AlInO₃ [#161]
functional: MACE-MPA-0+D3(BJ) (machine-learned potential)
formation energy: -2.48 eV/atom

BaSi2 [P4332]
functional: r²SCAN+rVV10
formation energy: -0.47 eV/atom
expt.: BaSi2 (Pnma): formation enthalpy = -36.6 kcal/mol (298 K)

Ge₅Si₇ [#146]
functional: MACE-MPA-0 (machine-learned potential)
formation energy: 0.02 eV/atom

Ge₂S₃Se₃Sn₄ [#10]
functional: DFT-PBEsol
formation energy: -0.37 eV/atom